DFT results

Calculations on Cu1 Ni3 O6 (Cmmm, orthorhombic) with r²SCAN (remark: only rough, in a semimetal) yield an intermediate principal plasma energy normalized to the largest of 0.94.
With r²SCAN, we obtain for Ir2 Pu2 Zn1 (Immm, orthorhombic) (remark: the magnetic order is undecided) a net magnetic moment μ of 0.00 Bohr magnetons per atom.
With r²SCAN, we obtain for Cd1 K4 P2(0001) (R-3m, rhombohedral) an E_surf of 0.19 J m-2.
With r²SCAN, we obtain for the (011) surface of Cu2ZnSiTe3S (P1) an E_surf of 0.37 J m-2.
Calculations on Al1 Ga2 In1 O6 (Cm, monoclinic) with HSE yield a computed minimum direct band gap of 4.13 eV.
With r²SCAN, we obtain for Pt1 Ti2 (Fd-3m, cubic) a r2SCAN full-QHA average linear CTE at 300 K of 6.8 ×10⁻⁶ K⁻¹, a proportion of the positive part of the thermal expansion coefficient α at 300 K cancelled by phonons with Grüneisen parameter γ < 0, from the r2SCAN functional of 0.00 % and a mean linear CTE mismatch with 21 × 10⁻⁶/K at 300 K (r2SCAN) of 14.4 ×10⁻⁶ K⁻¹.
Calculations on Cu2 Ga1 In1 Te4 (I-4, tetragonal) (temperature: 600, bands: hse06, carriers: holes, doping: 19) with r2SCAN's bands fitted to HSE06's (without spin-orbit coupling) yield an input band gap at the HSE06 level of 1.23 eV.
Calculations on La2 O9 Si3 (P6₃/m, hexagonal) with the Bethe-Salpeter equation for an X-ray absorption spectrum (on r2SCAN's bands) (remark: at one of O's 2 sites) yield a X-ray absorption cross section at the first maximum of the oxygen K edge from the Bethe–Salpeter equation of 1.08 Mb.
With derived from AMSET without the carriers' screening of phonons (r2SCAN's bands fitted to HSE06's, with spin-orbit coupling), and from the phonons' Boltzmann equation (r2SCAN+rVV10), we obtain for Na2 S3 Zr1 (C2/m, monoclinic) a figure of merit zT at 600 K and optimal electron doping, with κl scaled from its 300 K value of 0.173.
With strained cells' levels (r2SCAN, without spin-orbit coupling), we obtain for IrTe6I3 (R-3c) (temperature: 600, bands: hse06, carriers: holes, doping: 19) a deformation potential E_def of the valence band of 1.6 eV.
With HSE, we obtain for NaSrInWO6 (F-43m) a computed minimum direct band gap of 4.72 eV, a bandgap calculated with spin–orbit coupling (SOC) of 4.64 eV, a ρ_calc of 6.46 g/cm3 and a signed distance to the hull of all other phases (positive above) of 83 meV atom⁻¹.
Calculations on CdGaAsS (Pmn21) with r²SCAN yield an ion-clamped dielectric constant (r²SCAN) of 8.03.
Calculations on Ag1 Al1 Te2 (I-42d, tetragonal) with r2SCANh, of the electrons alone, at long wavelengths yield a birefringence of 0.032 and a refractive index (RI) of 2.664.
Calculations on Ga1 Mo2 Ni1 O8 (P1, triclinic) with r2SCAN+U yield a computed energy band gap of 1.16 eV.
With r²SCAN, we obtain for GaTaO4 (C2/m) a max. principal κL (300 K, BTE, r2SCAN) of 11.54 W/(m K).
Calculations on Mo1 Pt3 (Pmmn, orthorhombic) with r²SCAN yield a r.m.s. velocity on the Fermi surface of 3.56 10⁵ m/s, an unscreened plasma frequency along a of 3.12 eV, an ωp,b of 5.62 eV and a ħω_p,c of 2.04 eV.
With r²SCAN, we obtain for Cd1 Cu2 Se4 Si1 (Pmn2₁, orthorhombic) a ρ_calc of 5.40 g/cm3, a signed distance to the hull of all other phases (positive above) of -3 meV atom⁻¹ and a cohesive energy of 3.43 eV/atom.
With r²SCAN, we obtain for In3 Se4 (Fd-3m, cubic) an enthalpy of formation of -0.62 eV/atom.
Calculations on Ni1 Sr4 Zn3 (Pmm2, orthorhombic) with r²SCAN yield an intermediate principal plasma energy normalized to the largest of 0.75, a fraction of incident solar radiation absorbed by a flat surface of 34 %, a visible light transmittance of a film 200 nm thick of 0.00 %, a plasmonic figure of merit −ε′/ε″ at 555 nm of 0.85, a power reflection coefficient at 555 nm of 61 % and a reflectivity difference ΔR between polarisations at λ = 555 nm of 21 points.
Calculations on In2 S1 Te2(010) (Cc, monoclinic) with r2SCAN+rVV10 yield an ionisation energy of 5.59 eV.
With r2SCAN+rVV10, we obtain for As1 Bi1 Te3 (P2₁/m, monoclinic) an enthalpy of formation of -0.08 eV/atom.
Calculations on corundum-type Rh₂O₃ with HSE yield a computed minimum direct band gap of 2.71 eV. Measurements on Rh2O3 (III, Pbca) find a band gap of 1.2 eV.
With BSE on r2SCAN, we obtain for B2 O9 S2 (C2, monoclinic) an O K-edge linear dichroism of 3.90 Mb and a BSE core-exciton binding energy of the first O K-edge peak of 4.0 eV.
With ensemble Monte Carlo (on r2SCAN's valleys corrected by HSE06), we obtain for chalcopyrite GaSb₀.₅As₀.₅ a drop in electron drift velocity from its peak to its value at twice the peak field of 28 %, a peak electron drift velocity of 1.68 10⁷ cm/s, a field required for 90% of maximum electron velocity of 1.0 kV/cm, a Monte Carlo electron mobility along the field of 20000 cm2/V·s, a threshold field Eth for peak electron velocity of 1.4 kV/cm and an average electron energy at 100 kV/cm of 0.752 eV.